DFT results

crystal & space group & case & method & remark & result & measured \\
\hline
WMoHf₂O₁₀ & Cm, #8 & - & PBEsol & - & directionally averaged hole effective mass (harmonic mean) 2.019 m_0; energy relative to the composition-weighted average of HfWO₅ and HfMoO₅ in their Pm forms 1.241 meV atom⁻¹ & - \\
MoWSe₄ & P-6m2, #187 & Mo_{Se}⁰ center (next to 3 W), 24-atom cell, chemical potentials of the pure elements & vdW-DF-cx & doubtful: it includes the strain energy of another functional's geometry & defect formation enthalpy ΔHf 5.0 eV & - \\
WC-type niobium nitride (11-20) & - & slab thickness = 8.9 Å & PBE & - & E_vac − EF 4.1 eV & NbN (phase not stated): work function = 3.92 eV \\
AlCdTi₄C₂ (11-20) & P-6m2, #187 & slab thickness = 6.1 Å & PBEsol & - & surface energy 2.4 J m⁻² & - \\